Calculated properties

| compound | space group | method | result |
|---|---|---|---|
| SrTaCu2As3 | P2221 | r2SCAN+rVV10 | calculated density 7.02 g/cm3; E<sub>compound</sub> − E<sub>competing</sub> phases 99 meV per atom; cohesion energy 4.51 eV per atom; DOS at the Fermi level 0.10 per eV per atom |
| CuAuO<sub>4</sub>Se | #14 | r2SCAN+rVV10 | calculated density 7.05 g/cm3; E<sub>compound</sub> − E<sub>competing</sub> phases 44 meV per atom; cohesion energy 3.74 eV per atom |
| Cu<sub>2</sub>WBa | #164 | r2SCAN | calculated density 7.79 g/cm3; E<sub>compound</sub> − E<sub>competing</sub> phases 67 meV per atom; cohesion energy 4.41 eV per atom; DOS at the Fermi level 0.52 per eV per atom |
| TlCd<sub>5</sub>O<sub>7</sub>H<sub>6</sub>F<sub>5</sub> | #1 | r2SCAN+rVV10 | calculated density 6.02 g/cm3; E<sub>compound</sub> − E<sub>competing</sub> phases 13 meV per atom; cohesion energy 3.56 eV per atom |